First-principles data

P (phosphorus) [C2/m, no. 12], (010) slab
functional: r2SCAN+rVV10
surface energy γ: 0.1 J/m^2

Fe3NiP2 [Pmc21], (121) surface
functional: r²SCAN
surface energy γ: 1.5 J/m^2

ordered Zr0.75Ti0.25N [R-3m, no. 166], (01-18) slab
functional: r²SCAN
surface energy γ: 1.5 J/m^2

tetragonal Na3PS4 [P-421c], (101) surface, another cut
functional: r2SCAN+rVV10
remark: may be polar
surface energy γ: 0.7 J/m^2

C (carbon) [Fd-3m, no. 227], (100) slab
functional: r2SCAN+rVV10
surface energy γ: 5.5 J/m^2
measured: C (diamond, Fd-3m): surface energy 5 J/m² (freshly cleaved, rounded value)

Y3Pt [Pnma, no. 62], (021) slab
functional: r²SCAN
surface energy γ: 1.1 J/m^2

Ni3Sb [Pmmn], (021) surface, no spin
functional: PBEsol
surface energy γ: 1.5 J/m^2

monoclinic silver antimony sulfide [C2/c, no. 15], (11-1) slab
functional: r2SCAN+rVV10
surface energy γ: 0.5 J/m^2

RbLiPbO3 [P21/m, no. 11], (110) slab
functional: r2SCAN+rVV10
surface energy γ: 0.8 J/m^2

DyMgIn [P-62m, no. 189], (20-21) slab
functional: r²SCAN
surface energy γ: 1.1 J/m^2

YSb3Se6 [P21/m, no. 11], (201) slab
functional: r2SCAN+rVV10
remark: perhaps lowered by a distortion
surface energy γ: 0.4 J/m^2

MnGa4 [Im-3m, no. 229], (321) slab
functional: r²SCAN
surface energy γ: 1.1 J/m^2

Ti2Sn3 [Cmce], (110) surface
functional: r²SCAN
surface energy γ: 1.1 J/m^2

Fe4Ni [I4/m], (312) surface
functional: r²SCAN
surface energy γ: 2.6 J/m^2

KZnP [P63/mmc, no. 194], (0001) slab
functional: r²SCAN
surface energy γ: 0.5 J/m^2

Mn4Co3 [R-3, no. 148], (3-2-12) slab
functional: r²SCAN
surface energy γ: 2.3 J/m^2

Ca8As5Br [I-4, no. 82], (110) slab
functional: r²SCAN
surface energy γ: 0.7 J/m^2

NaLi2Bi [Fm-3m, no. 225], (111) slab
functional: r²SCAN
surface energy γ: 0.4 J/m^2

Ta5GeB2 [I4/mcm, no. 140], (112) slab
functional: r²SCAN
surface energy γ: 3.2 J/m^2

TlBi2F7 [P21/c, no. 14], (100) slab
functional: r2SCAN+rVV10
surface energy γ: 0.4 J/m^2

SmTiGe [I4/mmm, no. 139], (001) slab
functional: r²SCAN
surface energy γ: 0.8 J/m^2

Na4Pt3O8 [R-3m, no. 166], (0001) slab
functional: r²SCAN
remark: may be polar
surface energy γ: 0.8 J/m^2

Bi4O7 [P-1, no. 2], (010) slab
functional: r2SCAN+rVV10
surface energy γ: 0.8 J/m^2

ordered Ge0.75Si0.25Te [Pm-3m, no. 221], (100) slab
functional: r2SCAN+rVV10
surface energy γ: 0.3 J/m^2

Si2BP [I212121, no. 24], (010) slab
functional: r²SCAN
surface energy γ: 1.6 J/m^2

Fe13Ga3 [Amm2, no. 38], (011) slab
functional: r²SCAN
surface energy γ: 2.1 J/m^2

rock-salt potassium iodide, (110) slab
functional: r2SCAN+rVV10
surface energy γ: 0.2 J/m^2
measured: KI (Fm-3m): surface energy 0.139 J/m² ((001) face, extrapolated to 0 K, cleavage or contact angle)

Hf4C3N [R-3m, no. 166], (01-18) slab
functional: r²SCAN
surface energy γ: 1.8 J/m^2

CoNi [P-6m2, no. 187], (20-21) slab
functional: r²SCAN
surface energy γ: 2.5 J/m^2

half-Heusler LiInSn [F-43m], (331) surface
functional: r²SCAN
surface energy γ: 0.6 J/m^2

Mg2BN2Br [C2/c, no. 15], (001) slab
functional: r²SCAN
surface energy γ: 0.6 J/m^2

ordered PbSe0.75S0.25 [P4/mmm, no. 123], (110) slab
functional: r2SCAN+rVV10
surface energy γ: 0.3 J/m^2